| compound | case | theory | ECN of Ce | average bond length l_av of Ce [Å] | ECN of Zr | average bond length l_av of Zr [Å] | ECN of O | average bond length l_av of O [Å] |
|---|---|---|---|---|---|---|---|---|
| P21/c monoclinic phase of ZrO2 with Ce dopants occupying 6.25% of cation sites | clamped to the polar phase's (111) plane at +3% biaxial strain, in its own lowest orientation, one quasi-random Zr30Ce2O64 cell | r²SCAN+rVV10 | 6.6 | 2.259 | 6.7 | 2.148 | 3.4 | 2.151 |